DFT results

Compound, Space group, System, Functional, Remark, Result
Sn2GeTe3, P-3m1, -, DFT-PBEsol, -, volume 29.0 Å³ per atom
WMoS3Se, Cm, -1.5% biaxial strain in the (100) plane, GFN1-xTB (tight binding), doubtful: it relaxed to a cell whose proportions differ from the given one's by over 8%, theoretical band gap 1.37 eV
Cu6Ca2P5, I4/mmm, "+2% equibiaxial strain in (001), other strain components zero", PBE+D3(BJ), -, density of states within about 0.4 eV of the Fermi level 0.210 states/eV per atom
CsKBrI, P4mm, -, LAK, -, electron effective mass 0.37 electron masses